First-principles data

PBEsol+DMFT run on NbKS2 (space group P-6m2) finished: calculated VBM–CBM gap = 0.90 eV
revPBE0 run on ordered Sc0.75In0.25N (space group Pmmm) finished: calculated VBM–CBM gap = 2.54 eV